At the DFT (PBE) level, orthorhombic Cr₃WO₈ (Cmmm) (-0.8% biaxial strain in the (001) plane) shows a net magnetic moment μ of 0.66 Bohr magnetons per atom. According to PBE+rVV10L, trigonal CrHf₂N₃ (P-3m1) (+3% biaxial strain in the (0001) plane) has a net magnetic moment μ of 0.24 Bohr magnetons per atom. According to DFT (PBE), tetragonal In₂Ru₃Mn₃C₂ (P4mm) has a net magnetic moment μ of 0.74 Bohr magnetons per atom. According to DFT (PBE), a 2D sheet of FeMnF₄ has a net magnetic moment μ of 1.50 Bohr magnetons per atom.